r²SCAN predicts that interstitial H in α-NbO2 [I41/a] (remark: this charge state isn't settled) has a nearest-neighbour H–O distance, charge state +1 of 0.98 angstrom and a nearest-neighbour H–Nb distance, charge state -1 of 1.85 angstrom.